Calculated properties

ordered Hg₀.₇₅Zn₀.₂₅S [No. 215] was studied in HSE06 hybrid DFT, where its theoretical lowest direct bandgap equals 1.04 eV and its theoretical electronic band gap Eg with SOC included equals 1.04 eV.